Calculated properties

| Crystal | Theory | Remark | Result |
|---|---|---|---|
| gas-phase reaction SiH2ClOH + H2O → SiH2(OH)2 + HCl | PW6B95-D3(BJ)//ωB97X-D3(BJ) | the same calculation in ωB97M-V missed its lab check on activation energies | activation enthalpy at 298 K (from separated reactants, singlet path) 62.7 kJ/mol |
| Cd single atom + V_S(top) in free-standing 1T-SnS2 monolayer | r2SCAN+rVV10 | this method missed its lab check; may not be converged | energy relative to the free atom (at the transition state for passing through) 0.54 eV; energy relative to bulk Cd (at the transition state for passing through) 1.87 eV; energy relative to an adatom on the pristine sheet (at the transition state for passing through) 0.81 eV |